compound, space group, method, remark, result
MgPdP, F-43m, r²SCAN, -, formation energy -0.56 eV per atom
cubic ZrO2 (111) covered by trigonal MgO2H2 (0001), -, r2SCAN+rVV10 with HSE06 band edges, -, valence offset (film less substrate) 1.78 eV; conduction offset (film less substrate) 3.33 eV
cubic Cu (100)/rhombohedral Al6Ge5 (11-20) interface, -, r2SCAN+rVV10, this method failed a lab check: work of separation, work of separation 2.59 J/m²
hexagonal La (0001)/cubic YNi2 (111) interface, -, r2SCAN+rVV10, -, shortest distance across 2.66 Å